DFT results

| formula | symmetry | system | theory | remark | result | observed |
|---|---|---|---|---|---|---|
| P3Se2S | P-3m1 | - | LDA | doubtful | DOS within ~0.2 eV of E_F 0.517 states/eV per atom | - |
| MgLaYO₄ (magnesium lanthanum yttrium oxide) | I4mm | - | mBJ | - | conduction-band effective mass 1.19 m₀ | - |
| β-Ge3N4 | P63/m | - | r²SCAN+D3(BJ) | - | conduction-band effective mass 0.26 m₀ | - |
| ordered GaP₀.₄As₀.₄Sb₀.₂ | I4̄m2 | biaxially strained by +3.6% in the (001) plane | TPSS | - | theoretical minimum vertical band gap 0.427 eV | - |
| In2NAs | Pmn21 | +2.4% biaxial strain in the (001) plane | GGA-PBE | without LO-TO splitting | highest Γ-point phonon frequency 451 1/cm | - |
| Ag₃CuNi₂Sn₂ intermetallic | Pm | - | r²SCAN | - | ΔH_f 0.09 eV/atom | - |
| L12 PdCu3 | Pm-3m | on the lattice of AuCu3 | MS2 | - | theoretical E_gap 0.00 eV | unstrained PdCu3 (Fm-3m): band gap = 0 eV (a metal, no gap) |
| HfSn₃O₈ (hafnium tin oxide) | C222 | biaxially strained by -0.75% in the (001) plane | GGA-PBEsol | - | theoretical minimum vertical band gap 2.533 eV | - |
| Sr2Mn2O5 | P4/mmm | spins ferromagnetic | GGA-PBEsol | - | total magnetic moment per atom 0.77 μ_B/atom | - |
| Sb2S3 | R-3m | +1.5% biaxial strain in the (0001) plane | PBE+D3(BJ) | - | wavenumber of the lowest-lying optical phonon at the Brillouin zone centre (negative if imaginary) 55.04 1/cm | - |
| Sr₂MgReO₆ (strontium magnesium rhenium oxide) | Fm3̄m | - | WC | - | DOS within ~0.2 eV of E_F 0.390 states/eV per atom; DOS spin polarization near E_F 61.37 %; maximum local spin moment 0.487 Bohr magnetons | - |
| ordered Ba₂AlTa₀.₅Nb₀.₅O₆ | I4/mmm | - | GGA-PBEsol | doubtful: it includes the strain energy of another functional's geometry | ΔH_f -3.03 eV/atom | - |